Sn3Si4Ge7 [Cm], As substituting for Ge (site 5 of 7), 7.14% As
functional: PBEsol
remark: doubtful: the k-mesh, or the interpolation on it, may be too coarse
lattice constant a: 17.67 Å
lattice constant b: 4.130 Å
lattice constant c: 10.04 Å
mean distance from the doped site to its 4 nearest neighbours: 2.533 Å
change in volume per atom: 0.622 %

trigonal ordered Ga0.5Al0.5N [#156], (11-20) surface plane, 6.3-Å-thick slab
functional: PBEsol
remark: doubtful: it includes the strain energy of another functional's geometry
surface energy: 2.12 J/m2